First-principles data

Task: estimate the transition-state theory on r2SCAN+rVV10 (no better than guessing on published processes) result for the initial uptake of (1-ethyl-1,4-cyclohexadiene)(ethylbenzene)ruthenium after the inhibitor acetylacetone (enol) (100 Pa; a layer with a one-molecule gap in each cell wherever it stays) on bare TiN(100) versus amorphous SiO2 with 4.1 OH per nm² (precursor at 10 Pa) (remark: this method missed its lab check on sticking probabilities; first steps on ideal surfaces, not a film's selectivity; one patch of a glass that a learned potential made; the limits are for a further step that takes 1 s or no time; the reference surface relaxed to a lower form; the slab has a lower form; this approach missed its lab check on selectivity; uptake on SiO2 is rough; uptake on TiN(100) is rough).
Answer: lower bound on log10 of the TiN(100):SiO2 uptake-rate ratio at 150 °C -25.0, lower bound on log10 of the TiN(100):SiO2 uptake-rate ratio at 250 °C -21.0, lower bound on log10 of the TiN(100):SiO2 uptake-rate ratio at 350 °C -17.7, upper bound of the log10 uptake-rate ratio of TiN(100) to SiO2 at 150 °C -20.6, upper bound of the log10 uptake-rate ratio of TiN(100) to SiO2 at 250 °C -13.8 and upper bound of the log10 uptake-rate ratio of TiN(100) to SiO2 at 350 °C -10.1